DFT results

[HSE06 + Boltzmann transport with a constant relaxation time] CaZn2 (space group P63/mmc, hexagonal), relaxed using the r2SCAN functional (remark: the same calculation in r2SCAN missed its lab check on Hall coefficients for a constant mean free path): low-field Hall coefficient R0 for H ∥ a at T = 295 K = 1.44 ×10⁻¹⁰ m³/C, normal Hall coefficient at 295 K in a weak magnetic field parallel to c (negative for n-type conduction) = 1.90 ×10⁻¹⁰ m³/C, ordinary Hall coefficient R0 in the weak-field limit at 295 K, averaged over directions (negative for electron-like carriers) = 1.59 ×10⁻¹⁰ m³/C
[r²SCAN-D4//ωB97X-D3(BJ)] the gas-phase dissociative ionization e⁻ + WS3 → WS2 + S⁺ + 2 e⁻ (remark: not checked against measurements; a ground state's spin is unsure): thermochemical onset at 0 K = 15.22 eV
[HSE06-D3(BJ)//r²SCAN+rVV10] α-cristobalite SiO2(101) with 4.9 single silanols per nm², reaction O-Hf(NEt2)3* + H → O-Hf(NEt2)2(NEtCHMe)* + H2 (hydrogen abstraction by a radical; following O-H* + Hf(NEt2)4 → O-Hf(NEt2)3* + HNEt2; the grafted Hf is bonded to one O and one OH of the surface), 1.63 nm² cell (remark: not checked against measurements): reaction energy from separated reactants to separated products = -0.61 eV, reaction energy excluding product desorption (separated reactants to adsorbed products) = -0.67 eV, energy cost of desorbing the gaseous product from the surface = 0.06 eV
[transition-state theory on optB88-vdW//r²SCAN+rVV10] amorphous Al2O3 surface bearing 7.2 OH groups per nm², bis(ethylbenzene)molybdenum adsorbed on a full inhibitor layer of butylphosphonic acid (bound by BuPO3H2 + OH* → PC4H10O3* + H2O; 5.4 per nm²), 1.11 nm² supercell, gas pressure 10 Pa (remark: not checked against measurements; crowded by its periodic images; one patch of a glass that a learned potential made; the reference layer relaxed to a lower form; the slab has a lower form; with estimated vibrations): log10 of the equilibrium site occupancy (fraction of sites) by the intact molecule at 250 °C, neglecting reactions = -4.8
[LAK] La2Zn5Sn (space group Cmcm, orthorhombic), geometry optimized at the r²SCAN level, axis convention a < c < b: G/A (ballistic) across (111) = 0.327 ×10¹⁵ S/m²
[PBEsol ΔSCF on r²SCAN geometries] TiN(001)/a-HfO2/TiN(001) MIM structure, mean line of the regular N atoms inside the electrode in a stack (remark: one small model of the interface; the stack has a lower, rebuilt form): N 1s XPS peak position in binding energy (EF = 0, calibrated to one measured peak) = 397.36 eV
[r²SCAN+rVV10//rev-vdW-DF2] OH overlayer on Mo(111), cell cross-section 1.2 nm^2 (remark: the surface itself rearranges; at best metastable in rev-vdW-DF2): average formation energy per adsorbate at a coverage of 14.1 nm⁻², relative to gas-phase H2O and H2 = -1.18 eV
[scalar-relativistic r²SCAN] isolated neutral He–Tc atom pair, sign convention: + for a positive Tc end, state: lowest found: permanent dipole moment (PDM) at R = 2.2 Å = -1.39 D, permanent dipole moment (PDM) at R = 2.4 Å = -1.05 D, permanent dipole moment (PDM) at R = 2.6 Å = -0.78 D